DFT results

DFT-r2SCAN gives tetragonal Ag₈Cu₈Hg₇CoGe₈S₃₂ [I-4, no. 82] a largest atomic moment of 2.34 μB, a magnetisation of 0.00 T and a lead of parallel spins over the best other order of -1 meV per magnetic atom.

DFT-r2SCAN predicts that Fe3Co4Ge [P4/mmm] has a largest atomic moment of 3.15 μB, a magnetisation of 1.99 T, a size of the spin polarisation at Fermi level of 31 % and a lead of parallel spins over the best other order of 191 meV per magnetic atom.